DFT (r2SCAN) predicts that PdTe5 (space group P-3m1) has a ρ of 7.19 g/cm3, an energy above the convex hull of competing phases of 67 meV/atom, an E_coh of 2.68 eV per atom and a density of states at the Fermi energy of 0.39 per eV per atom.

r2SCAN+rVV10 gives Pb23CrSn8Te32 (space group Cm) a formation energy of -0.42 eV per atom.

DFT (r2SCAN) gives AgMg2AlSe4 (space group Pmn21) a V/N of 25.5 A^3/atom.

DFT (r2SCAN) predicts that PtGaO4 (space group I41md) has an elongation of the Wulff shape of 1.34, a flatness of the Wulff polyhedron of 1, a surface area fraction of the dominant form on the equilibrium crystal shape of 49 %, an area-weighted mean surface energy from the Wulff construction of 1.46 J m⁻², a formation energy at a particle size of 5 nm of -1.026 eV per atom and a Wadell sphericity of the Wulff polyhedron of 0.92.

DFT (r2SCAN) predicts that Y4InN3 (space group P63/mmc) has a ρ of 5.95 g/cm3, an energy above the convex hull of competing phases of 32 meV/atom, an E_coh of 5.76 eV per atom and a density of states at the Fermi energy of 0.23 per eV per atom.

DD-RSH-CAM with spin-orbit coupling gives Ag3AsSe3 (space group R3c) a calculated difference between the lowest direct and fundamental band gaps (E_dir − Eg) in DD-RSH-CAM of 0.50 eV.

DFT (r2SCAN) gives ScNi (space group Pm-3m) a bulk elastic modulus of 117 GPa.

DFT (r2SCAN) predicts that rhodium diselenide (space group Pnma) has a bulk elastic modulus of 102 GPa.